Computed values

| compound | symmetry | system | theory | remark | result |
|---|---|---|---|---|---|
| hexagonal RhSrAs | #194 | neutral strontium self-interstitial (Sr_i), supercell size: 24 atoms | DFT (LDA) | - | density of states within about 0.4 eV of the Fermi level 0.664 states/eV per atom |
| hexagonal BiCuSr | #187 | tellurium-on-bismuth substitution (Te_Bi), 1 out of 8 | SG4 | - | density of states within about 0.4 eV of the Fermi level 0.311 states/eV per atom |
| La5YIn6 | C2/m | neutral La vacancy (site 1 of 3), 24-atom cell | DFT (LDA) | - | density of states within about 0.4 eV of the Fermi level 0.889 states/eV per atom |
| NbRu3Si2 | P4/mmm | - | optB88-vdW | doubtful | density of states within about 0.4 eV of the Fermi level 0.555 states/eV per atom |
| rhombohedral NiCaO3 | #167 | sodium-on-calcium substitution (Na_Ca), 1 out of 8 | DFT (PBEsol) | - | density of states within about 0.4 eV of the Fermi level 0.813 states/eV per atom |
| CoCN2 | P63/mmc | neutral C-on-N antisite, 32-atom cell | hybrid DFT (HSE06) | - | density of states within about 0.4 eV of the Fermi level 0.247 states/eV per atom |
| trigonal MoHfCN | #157 | chromium-on-molybdenum substitution (Cr_Mo) (6-fold site), doped with 16.7% chromium | HSEsol | - | density of states within about 0.4 eV of the Fermi level 0.318 states/eV per atom |
| orthorhombic AgTmSe2 | #19 | - | mBEEF | - | density of states within about 0.4 eV of the Fermi level 0.742 states/eV per atom; spin polarisation near the Fermi level -56.37 %; largest spin moment on one atom 1.707 μB |
| tetragonal Bi3Hf2Cu | #115 | neutral bismuth self-interstitial (Bi_i), supercell size: 24 atoms | r2SCAN+SOC | - | density of states within about 0.4 eV of the Fermi level 0.406 states/eV per atom |
| rhombohedral AsP3 | #160 | neutral phosphorus vacancy (V_P) (site 3 of 3), supercell size: 64 atoms | BEEF-vdW | - | density of states within about 0.4 eV of the Fermi level 0.148 states/eV per atom |
| Hf5Co2Sb | Fmmm | - | rev-vdW-DF2 | - | density of states within about 0.4 eV of the Fermi level 1.048 states/eV per atom |
| CsCl-type ZnSc | - | neutral zinc on the scandium site (Zn_Sc), supercell size: 32 atoms | DFT (LDA) | - | density of states within about 0.4 eV of the Fermi level 0.868 states/eV per atom |
| tetragonal NiRh4 | #139 | - | DFT (PBEsol) | - | density of states within about 0.4 eV of the Fermi level 1.517 states/eV per atom |
| orthorhombic Al4Ru2Co4WTi | #25 | - | DFT (r2SCAN) | - | density of states within about 0.4 eV of the Fermi level 0.364 states/eV per atom; spin polarisation near the Fermi level 49.86 %; largest spin moment on one atom 1.327 μB; energy of mixing from TiWRu6Al4 and TiWCo6Al4 in the Pmmm structure 13.32 meV/atom |
| orthorhombic AlIn2Sc5 | #69 | silicon-on-aluminum substitution (Si_Al), 1 out of 4 | DFT (r2SCAN) | - | density of states within about 0.4 eV of the Fermi level 1.086 states/eV per atom |
| tetragonal W3Ta5 | #123 | neutral tantalum vacancy (V_Ta) (site 1 of 3), supercell size: 32 atoms | r2SCAN+rVV10 | - | density of states within about 0.4 eV of the Fermi level 0.922 states/eV per atom |